DFT results

GaAl4N2As3 [#160] / PET-OMat-S (machine-learned potential) / lowest optical-branch frequency at the BZ center (negative for an imaginary mode): 46.59 1/cm
KO3 [#4] / HSE12 (remark: doubtful: differences from other cells or methods may come from unequal k-meshes, smearings or other settings) / lowest optical-branch frequency at the BZ center (negative for an imaginary mode): -941.2 1/cm